First-principles data

Compound; Symmetry; Case; Method; Result
davemaoite (CaSiO₃); Pm3̄m, #221; Rh_Si center, 1 in 8; vdW-DF2; "M_tot per cell 0.999 μB; largest on-site spin moment 0.443 μB"
SrLaCuSe3; P21/m; -; DFT (PBEsol); ΔEf -1.56 eV atom⁻¹
Ni₅GeS₂; I4/mmm, #139; Ni_Ge⁰ center, 32-atom cell; r²SCAN+rVV10; "avg. 1NN radial relaxation around the defect (+ outward, − inward) -0.012 Å; maximum host-atom displacement 0.031 Å"
NiCo₂Ru₂Si₁₀; -; (110) film, about 9 Å thick (on the ordered crystal's own axes); DFT (PBEsol); "cell parameter a 6.636 Å; b-axis lattice constant 6.795 Å; average distance from each atom to its closest neighbor 2.288 Å; thickness excluding van der Waals radii 8.585 Å"